Computed values

Compound, Space group, Case, Method, Result
BaCaCd4Sb4, P2/m, +1.5% uniaxial strain along [010], PET-OMat-S (machine-learned potential), strain energy per atom 1.083 meV/atom; uniaxial normal stress (compression negative) 0.733 GPa
Sn2HfGeSi2N8, #8, "ε_[001] = -0.8%, uniaxial", PBEsol, strain energy per atom 0.777 meV/atom; uniaxial normal stress (compression negative) -2.770 GPa
pyrite-type MgTe2, Pa-3, +1.5% biaxial strain in the (111) plane, PET-OMat-S+D3(BJ) (machine-learned potential), strain energy per atom 3.372 meV/atom; mean in-plane stress (negative in compression) 1.220 GPa
FePtNi2, #166, "ε_[0001] = -1%, uniaxial", EAM (force field), strain energy per atom 0.799 meV/atom; uniaxial normal stress (compression negative) -2.149 GPa
clinoenstatite (MgSiO3), P21/c, +1.6% biaxial strain in the (010) plane, PBEsol, strain energy per atom 3.756 meV/atom; mean in-plane stress (negative in compression) 3.496 GPa
ilmenite-type ZnGeO3, #148, +1% isotropic strain within the (10-10) plane, PBE, strain energy per atom 1.361 meV/atom; mean in-plane stress (negative in compression) 2.183 GPa
ordered Mg0.5Zn0.5O, #166, "+2% [0001] uniaxial strain, lateral dimensions fixed", PBEsol, strain energy per atom 3.529 meV/atom; uniaxial normal stress (compression negative) 6.277 GPa
ordered Zr0.75Hf0.25O2, #38, "-3% [100] uniaxial strain, lateral dimensions fixed", SevenNet-0 (machine-learned potential), strain energy per atom 11.12 meV/atom; uniaxial normal stress (compression negative) -10.46 GPa
CuInTe2, I-42d, +0.75% biaxial strain in the (100) plane, PBEsol, strain energy per atom 0.543 meV/atom; mean in-plane stress (negative in compression) 0.412 GPa
Co3Sn2, #166, +1.5% isotropic strain within the (0001) plane, SevenNet-0 (machine-learned potential), strain energy per atom 3.809 meV/atom; mean in-plane stress (negative in compression) 2.521 GPa
TiMoSi4, #38, +1.2% isotropic strain within the (100) plane, SevenNet-l3i5 (machine-learned potential), strain energy per atom 1.640 meV/atom; mean in-plane stress (negative in compression) 1.565 GPa
ZrNbNi2, #6, "-3.6% [010] uniaxial strain, lateral dimensions fixed", PET-OMAD-S (machine-learned potential), strain energy per atom 14.30 meV/atom; uniaxial normal stress (compression negative) -8.926 GPa
Cs2TlFeF6, #225, shear strain of +3.38% between the [110] and [001] directions, SevenNet-0 (machine-learned potential), strain energy per atom 0.644 meV/atom; stress in shear 0.296 GPa
tetragonal PtS, -, shear strain of +1.8% between the [110] and [001] directions, PET-OMAD-S (machine-learned potential), strain energy per atom 0.529 meV/atom; stress in shear 0.487 GPa
Ca3BN2Br3, #155, +2% isotropic strain within the (0001) plane, PET-MAD-S 1.6 (machine-learned potential), strain energy per atom 2.726 meV/atom; mean in-plane stress (negative in compression) 0.844 GPa
Na5InSe2S2, #4, "+1% [001] uniaxial strain, lateral dimensions fixed", PET-MAD-S 1.6 (machine-learned potential), strain energy per atom 0.309 meV/atom; uniaxial normal stress (compression negative) 0.395 GPa